Simulation summary

MoCr3 (space group Cmcm, No. 63), (021) facet by r2SCAN → specific surface energy 2.67 J/m^2
YSb3Te6 (space group R3m, No. 160), (11-20) facet by r2SCAN+rVV10 → specific surface energy 0.60 J/m^2
A15 V3Si (space group Pm-3n, No. 223), (100) facet by r2SCAN → specific surface energy 2.51 J/m^2
Li4MgAu (space group P6/mmm, No. 191), (20-21) facet by r2SCAN → specific surface energy 0.60 J/m^2
Ti8ON3 (space group Cmmm, No. 65), (201) facet by r2SCAN → specific surface energy 2.43 J/m^2
Er5Pt2Tl4 (space group Pbam, No. 55), (041) facet by r2SCAN → specific surface energy 1.13 J/m^2
ordered Sn0.5Si0.5Te (space group Pm, No. 6), (10-2) facet by r2SCAN+rVV10 → specific surface energy 0.34 J/m^2
Tl2SeBr4 (space group I4/mmm, No. 139), (301) facet by r2SCAN → specific surface energy 0.11 J/m^2
ordered BeGe0.5Si0.5As2 (space group I-4, No. 82), (114) facet by r2SCAN (remark: may be polar) → specific surface energy 1.07 J/m^2
SrRh2As2 (space group I4/mmm), (105) surface by r2SCAN → specific surface energy 0.72 J/m^2
ordered Mg0.5Zn0.5S (space group Pna21, No. 33), (100) facet by r2SCAN+rVV10 → specific surface energy 0.67 J/m^2
GeSiSe3 (space group C2/m, No. 12), (20-1) facet by r2SCAN+rVV10 → specific surface energy 0.29 J/m^2
P4S3 (space group Pnma, No. 62), (111) facet by r2SCAN+rVV10 → specific surface energy 0.15 J/m^2
BeAl2SiN4 (space group I-42m), (101) surface by r2SCAN+rVV10 → specific surface energy 3.28 J/m^2
Ag2CdSiTe2Se2 (space group C2, No. 5), (11-1) facet by r2SCAN+rVV10 → specific surface energy 0.37 J/m^2
K2ZnGeTe4 (space group I-42m, No. 121), (100) facet by r2SCAN → specific surface energy 0.22 J/m^2